First-principles data

CsTaTe3 in P63/mmc / DFT-PBEsol / B0: 19 GPa
VNbTi2N4 in C2/m / GFN1-xTB (tight binding) / B0: 240 GPa